Computed values

1. CuGePSe in R3m: r2SCAN-L computed band gap 0.0 eV
2. RhC6N6H3 in P-31m, -2.4% biaxial strain in the (0001) plane: PBEsol+DMFT computed band gap 5.7 eV